Computed values

Within r²SCAN, MoGa5 (I4/mcm) is found to have a D_calc of 6.90 g/cm3, an energy above the lowest-energy combination of other phases of 195 meV atom⁻¹, an atomization energy per atom of 3.26 eV per atom and a density of states at the Fermi level of 0.42 per eV per atom.

Experiment gives MgGeN2 (Pna21) a density of 4.41 g/cm³ (X-ray density, X-ray powder diffraction). MgGeN2 (P-4m2, #115) was studied in r2SCAN+rVV10, where its D_calc equals 4.49 g/cm3, its energy above the lowest-energy combination of other phases equals 89 meV atom⁻¹ and its atomization energy per atom equals 4.57 eV per atom.

LuAlMoO6 (Pna2_1, #33) was studied in r2SCAN+U, where its D_calc equals 6.79 g/cm3 and its energy above the lowest-energy combination of other phases equals 16 meV atom⁻¹.

Within r2SCAN+U, NiGe2O5 (R3, #146) is found to have a D_calc of 4.98 g/cm3 and an energy above the lowest-energy combination of other phases of 87 meV atom⁻¹.

Within GGA-PBEsol, La3Bi2Te3 (P4/nmm, #129) is found to have a D_calc of 7.89 g/cm3, an energy above the lowest-energy combination of other phases of 3 meV atom⁻¹ and a density of states at the Fermi level of 0.32 per eV per atom.

CaMgHf3C2O3 (R3m, #160) was studied in r²SCAN, where its D_calc equals 9.24 g/cm3, its energy above the lowest-energy combination of other phases equals 98 meV atom⁻¹, its atomization energy per atom equals 6.85 eV per atom and its density of states at the Fermi level equals 0.12 per eV per atom.

TaNb2Sn (P42/mmc) was studied in r²SCAN, where its D_calc equals 10.83 g/cm3, its energy above the lowest-energy combination of other phases equals -2 meV atom⁻¹, its atomization energy per atom equals 6.20 eV per atom and its density of states at the Fermi level equals 1.07 per eV per atom.

Within r2SCAN+rVV10, MgBeSe2 (P3m1, #156) is found to have a D_calc of 4.05 g/cm3, an energy above the lowest-energy combination of other phases of 160 meV atom⁻¹ and an atomization energy per atom of 3.83 eV per atom.

Experiment gives GaN (P63mc) a density of 6.15 g/cm³ (wurtzite, 300 K) and a cohesive energy of 206 kcal/mol (four-coordinate structure). Within r²SCAN, wurtzite GaN (P63mc) is found to have a D_calc of 6.09 g/cm3, an energy above the lowest-energy combination of other phases of -625 meV atom⁻¹ and an atomization energy per atom of 4.44 eV per atom.

Within r²SCAN, Rh13Ag3In14 (P-3m1, #164) is found to have a D_calc of 10.80 g/cm3, an energy above the lowest-energy combination of other phases of 21 meV atom⁻¹, an atomization energy per atom of 4.19 eV per atom and a density of states at the Fermi level of 0.45 per eV per atom.

LiGdTi2O6 (Cmc2_1, #36) was studied in r²SCAN, where its D_calc equals 5.21 g/cm3, its energy above the lowest-energy combination of other phases equals 60 meV atom⁻¹ and its atomization energy per atom equals 6.48 eV per atom.

BeAl2C2 (I-42d, #122) was studied in r²SCAN, where its D_calc equals 2.90 g/cm3, its energy above the lowest-energy combination of other phases equals -6 meV atom⁻¹ and its atomization energy per atom equals 5.49 eV per atom.

Within r²SCAN, GaAlBi2 (P-4m2) is found to have a D_calc of 6.64 g/cm3, an energy above the lowest-energy combination of other phases of 5 meV atom⁻¹, an atomization energy per atom of 2.76 eV per atom and a density of states at the Fermi level of 0.02 per eV per atom.

When MgIn2S4 (Fd-3m) is measured, the density is 4.132 g/cm³ (spinel, X-ray density). MgIn2S4 (Fd-3m) was studied in r²SCAN, where its D_calc equals 4.03 g/cm3, its energy above the lowest-energy combination of other phases equals -10 meV atom⁻¹ and its atomization energy per atom equals 3.66 eV per atom.

Within r²SCAN, MoOF4 (I4, #79) is found to have a D_calc of 3.65 g/cm3, an energy above the lowest-energy combination of other phases of 6 meV atom⁻¹ and an atomization energy per atom of 4.61 eV per atom.

Na2PdC2 (P-3m1, #164) was studied in vdW-DF-cx, where its D_calc equals 3.21 g/cm3.